crystal  space group  case  method  remark  result  lab value
B5 N4 P1  I-4  [001] axis strained uniaxially by +2.4%  HSE  -  theoretical direct band gap 4.686 eV  -
zirconium tin oxide Zr3SnO8  P-43m  -  DFT-LDA  -  cell volume per atom 10.9 A^3/atom  -
BaMgCd intermetallic  P-6m2  -  SG4  -  cell volume per atom 31.8 A^3/atom  -
Ge3 O6 Sn1  R-3  -  r²SCAN  doubtful  electron band mass 0.28 mₑ  -
3R-WS2  -  -  r2SCAN+rVV10  -  a-axis length 3.172 Å; c-axis length 18.71 Å; D_calc 7.576 g cm⁻³; avg. NN distance r_NN 2.407 Å; average distance from S to its 3 nearest neighbors 2.407 Å  a = 3.162, c = 18.5 Å (3R), density 7.73 g/cm³ (3R)
TaNbAg intermetallic  P4/nmm  -  r²SCAN  -  formation energy per atom 0.14 eV atom⁻¹  -
indium bromide InBr  Cmcm  -  rev-vdW-DF2  -  highest Gamma-point phonon wavenumber of the calculated cell 92.54 cm^-1  -
BeCdSe2  Pna21  -  HSE  -  theoretical energy band gap 2.83 eV  -
CaFe2Al3 intermetallic  P4/mmm  -  PBEsol+DMFT  -  max. long-lived d moment (PM state) 1.143 μB; maximum equal-time d-shell moment 1.979 μB; quasiparticle mass enhancement 1/Z 2.488  -
silver selenide Ag2Se  Cmcm  -  PET-OMAD-S (machine-learned potential)  -  ΔE relative to P212121 27.17 meV per atom  -
TiAlGe  P-62m  on the lattice of ScAlGe  HSE  -  theoretical energy band gap 0.00 eV  -
barium zinc hydride Ba2ZnH6  P-3m1  -  HSE  -  theoretical direct band gap 2.678 eV  -
Ga2 Ge1 Mg1 N4  I-4  -  GGA-PBEsol  -  bulk modulus B 173 GPa  -
magnesium zinc telluride Mg3ZnTe4  P-43m  -  GGA-PBEsol  -  frequency of the lowest Γ-point optical mode (negative values denote imaginary frequencies) 50.57 cm^-1  -
calcium gold aluminum germanide Ca3AuAl3Ge2  P-62m  -  r²SCAN  -  D_calc 4.857 g cm⁻³; avg. NN distance r_NN 2.819 Å; a-axis length 7.000 Å; c-axis length 4.377 Å; average nearest-neighbor distance at the 9-coordinate Au site 2.827 Å  -
Ca1 S2 Se1 Te1 Zn3  Pmm2  -  DFT-LDA  -  electron band mass 0.19 mₑ  -